Simulation summary

ordered Mg0.25Hg0.75Se (P-43m), Se-on-Hg antisite defect; r2SCAN+rVV10 with HSE06 band edges; zero-phonon line energy E_ZPL for capture of an electron by the defect with charge +1: 0.41 eV; Franck–Condon shift for electron capture at charge +1: 0.56 eV; ⟨ħω⟩ (e⁻ capture, initial q = +1): 18 meV; classical energy barrier to non-radiative electron capture by the defect in charge state +1: 0.01 eV
ordered Cd0.8Zn0.2Te (R3m), Te self-interstitial; HSE; donor level (0/+1) above Ev: 0.42 eV; donor level (0/+1) below Ec: 1.15 eV
AlCrF6(0001) slab (R-3), terminated by a half layer of Cr over 3 F, from the bulk band edges; r2SCAN+U; CBM depth below vacuum: 5.5 eV
ordered In0.2Al0.8Sb(110) slab (Imm2), terminated by a half layer of In over Sb, from the bulk band edges; HSE; E_vac − E_VBM: 5.0 eV